According to PBEsol at r2SCAN's lattice, a native O interstitial in InGaZnO4 (space group P2/m) (C1-symmetry configuration with q = -2, row-wise Ga–Zn order) (remark: the defect has a further local mode, which wasn't calculated; may depend on the cell's size and k-points) has an O–Ga bond length at the defect of 1.870 Å.